DFT results

At the r²SCAN+rVV10 level, the reaction PH3(g) → PH2* + H* (dissociative adsorption; PH2 goes to the Ga atom and H to the As atom) at two bonded surface atoms (bare Ga and bare As) on bare In$_{0.5}$Ga$_{0.5}$As(110) (1.46 nm² surface cell) (remark: one random arrangement of the alloy) shows a P-Ga bond length of the newly formed bond in the product of 2.34 Å and a H-As bond length of the newly formed bond in the product of 1.51 Å.